Calculated properties

La5In4 (C2/m) by r2SCAN meta-GGA -> density of states at the Fermi level 0.66 per eV per atom
Pd2AuZn4 (I4/mmm) by r2SCAN meta-GGA -> density of states at the Fermi level 0.28 per eV per atom
Pd3Cu3Zn2 (Pmmm) by r2SCAN meta-GGA -> density of states at the Fermi level 0.26 per eV per atom
La2RuAgZn (P21/m) by r2SCAN meta-GGA -> density of states at the Fermi level 0.68 per eV per atom
BaMg4Sn8 (I4/mmm) by r2SCAN meta-GGA -> density of states at the Fermi level 0.49 per eV per atom
Zr2Sb (P-62m) by r2SCAN meta-GGA -> density of states at the Fermi level 1.01 per eV per atom
Sr2AgIn4Al3 (P-4m2) by r2SCAN meta-GGA -> density of states at the Fermi level 0.28 per eV per atom
ScFe3B4 (Cmcm) by r2SCAN meta-GGA -> density of states at the Fermi level 0.29 per eV per atom